Computed values

According to r2SCAN+rVV10, the band of the Si-C stretch of C bonded to two C and Si (mixed with the C-C stretch of CH bonded to two C; bend of CH bonded to two C; one mode per cell) at the reacting site after the step O-H* + SiPh(OMe)3 → O-SiPh(OMe)2* + MeOH on amorphous SiO2 with 4.1 OH/nm² (simulation cell of 1.5 nm²) (remark: not checked against measurements; one small patch, and a learned potential made the glass; the product may have lower forms) has an integrated IR absorption intensity per cell, polarised along the surface normal of 14 km/mol.